MACE-MPA-0 (machine-learned potential) gives GaAlSb2 in Cm a G_VRH of 16.09 GPa and a VRH Young's modulus of 42.96 GPa.